First-principles data

| formula | space group | theory | formation energy [eV atom⁻¹] |
|---|---|---|---|
| Fe1 La1 Ni1 Si2 | I-4m2 | TM | -0.72 |